Simulation summary

zinc blende GaAs (F-43m), gallium–tellurium defect pair (GaAs–TeAs), charge 0, spin 1/2, about Cs symmetry, nucleus: As with 4 Ga at 2.46 to 2.47 Å, 3.99 Å from the atom with the most spin by HSE => ⁷⁵As nuclear quadrupole coupling constant 19.0 MHz, quadrupolar asymmetry parameter ηQ 0.15, Voronoi spin population of the atom 0.064 electrons, atomic s spin population ρs (PAW sphere) 0.003 electrons, site-projected net spin of p character (PAW sphere) 0.033 electrons, integrated d spin density inside the atomic PAW sphere 0.001 electrons